We ran r²SCAN+rVV10 on TaVSbTe6 [P3] and found that its density is 7.03 g cm⁻³, its energy above the lowest-energy combination of other phases is 48 meV per atom, its atomisation energy per atom is 3.77 eV/atom and its N(EF) is 0.34 per eV per atom.